When a neutral vacancy on the Hf sublattice (V_Hf) in tetragonal HfPt6Sc (P4/mmm) (supercell size: 32 atoms) is calculated with r2SCAN meta-GGA, the density of states within about 0.4 eV of the Fermi level is 0.591 states/eV per atom.
When the (010) surface of GaAl2As3 (Cmc21) (10.4 Å film) is calculated with GGA-PBEsol, the surface energy is 0.67 J/m2.
We ran GGA-PBEsol on the (11-20) surface of Pb4CdS3Se2 (R3m) (6.2 Å film) (remark: doubtful: the cell's symmetry or starting geometry may have kept it from a lower structure) and found that its computed smallest direct gap is 0.665 eV.
We ran r2SCAN+SOC on Mg-site Ag (Ag_Mg) in orthorhombic CaIrMg2 (Cmcm) (on 1 of 16 sublattice sites) (remark: doubtful: it includes the strain energy of another functional's geometry) and found that its substitution energy is 0.60 eV.
We ran GGA-PBEsol on WTi2SiC4 (P3m1) and found that its formation energy is 0.06 eV/atom.
We ran GGA-PBEsol on the (001) surface of ScAsSe (Pnma) (4.5 Å film) and found that its computed smallest direct gap is 0.552 eV.
We ran rev-vdW-DF2 on NbPtGe (Pnma) and found that its density of states within about 0.4 eV of the Fermi level is 0.608 states/eV per atom.
When a (11-20) slab of trigonal AlBaIrO6 (P312) (slab thickness = 5.1 Å) is calculated with HSEsol, the ionization energy is 6.99 eV.
When Ti2Te (C2/m) is calculated with r2SCAN meta-GGA, the formation energy is -0.56 eV/atom.
We ran r2SCAN+rVV10 on InB4P3Sb2 (Cm) and found that its reflectance at 589 nm is 32.84 %, its refractive index at 589 nm is 3.677, its extinction coefficient at 589 nm is 0.155, its refractive index at 193 nm is 1.783 and its extinction coefficient at 193 nm is 2.898.
When cubic CMn4 (Pm-3m) is calculated with MACE-MPA-0 (machine-learned potential), the volume is 10.7 Å³/atom.
We ran HSE03 on tetragonal NiRh3Zn4 (P4/mmm) and found that its density of states within about 0.4 eV of the Fermi level is 0.349 states/eV per atom.